Calculated properties

At the r2SCAN level, orthorhombic WNi₂RhPt₂ (Pmc2₁) shows a m(Rh) of 0.08 μB.
At the r2SCAN level, CoNi2 (C2/m) shows a m(Co) of 1.96 μB.
According to r2SCAN, monoclinic Ni₂RhIr (Cm) has a m(Rh) of 0.30 μB and a m(Ir) of 0.22 μB.
According to r²SCAN+rVV10, triclinic C₆H₁₄CuN₄O₁₂ (P-1) has a m(Cu) of 0.72 μB.
According to r2SCAN, tetragonal RhPt₂ (I4/mmm) has a m(Rh) of 1.17 μB and a m(Pt) of 0.45 μB.
According to r²SCAN+rVV10, hexagonal Y₃Zr₃RuBi₂ (P-62m) has a m(Y) of 0.14 μB, a m(Zr) of 0.27 μB and a m(Ru) of 0.29 μB.
According to r2SCAN, tetragonal Ni₁₂Pt₃Al (P4/mmm) has a m(Al) of -0.04 μB.
According to r²SCAN+rVV10, LiTlNpBr5 (C2/c) has a m(Np) of 3.76 μB.
At the r2SCAN level, monoclinic MnAsTe (P2₁/c) shows a m(Mn) of 3.98 μB and a m(As) of -0.15 μB.
According to r2SCAN, rhombohedral ordered Ta₀.₇₅Nb₀.₂₅Fe₂ (R3m) has a m(Nb) of -0.10 μB.
According to r2SCAN, hexagonal GdTa₇O₁₉ (P-6c2) has a m(Gd) of 6.90 μB.
According to r2SCAN, Ni4PtCu (Cmmm) has a m(Pt) of 0.22 μB and a m(Cu) of 0.03 μB.
At the r²SCAN+U level, rhombohedral RaCo₂(PO₄)₂ (R-3) shows a m(Co) of 2.63 μB.
At the r²SCAN+U+rVV10 level, monoclinic ZnInVCl₆ (C2) shows a m(V) of 1.77 μB.
According to r²SCAN+rVV10, tetragonal Ag₂MnGaSe₄ (I-4) has a m(Mn) of 4.02 μB and a m(Se) of -0.06 μB.
At the r2SCAN level, MgCo4As2 (P42/mnm) shows a m(Co) of 1.36 μB.
At the r2SCAN level, Ba2AuF6 (Cmce) shows a m(Au) of 0.56 μB.
At the r²SCAN+U level, monoclinic Ca₂SnVO₆ (P2₁/c) shows a m(V) of 0.80 μB.
According to r²SCAN+U, rhombohedral NiMn₅(PO₄)₆ (R3) has a m(Ni) of -1.72 μB.
According to r²SCAN+U+rVV10, CuUCl6 (C2/m) has a m(Cu) of -0.04 μB and a m(U) of 1.12 μB.
According to r²SCAN+U, rhombohedral SrBiMnFeO₆ (R3) has a m(Mn) of 2.77 μB and a m(Fe) of 3.93 μB.
At the r2SCAN level, hexagonal CeAuCd (P-62m) shows a m(Ce) of 1.05 μB.
According to r2SCAN, rhombohedral Ca₂Ni₁₅Cu₂ (R-3m) has a m(Ca) of -0.05 μB.
According to r²SCAN+rVV10, rhombohedral Rb₄Sc₃UTe₈ (R-3m) has a m(U) of 2.74 μB.
According to r2SCAN, trigonal Ti₃Fe₈Pt (P3m1) has a m(Pt) of 0.35 μB.
At the r2SCAN level, cubic CuBeCr₄S₈ (F-43m) shows a m(Cu) of -0.18 μB, a m(Be) of 0.03 μB and a m(Cr) of 2.69 μB.
At the r²SCAN+U level, monoclinic LiPbTiF₆ (Cc) shows a m(Ti) of 0.71 μB.
According to r2SCAN, orthorhombic Co₄Ir (Imma) has a m(Ir) of 0.75 μB.
According to r²SCAN+U, orthorhombic PuO₂Cl₂ (Pnma) has a m(Pu) of 1.62 μB.
According to r2SCAN, orthorhombic Ti₂TaPt₃ (Imma) has a m(Ta) of -0.06 μB.
At the r²SCAN+rVV10 level, Rb3Sc2UTe6 (C2/m) shows a m(Sc) of 0.03 μB and a m(U) of 2.77 μB.
At the r²SCAN+rVV10 level, orthorhombic CsMnUS₃ (Cmcm) shows a m(Mn) of 3.85 μB and a m(U) of -2.22 μB.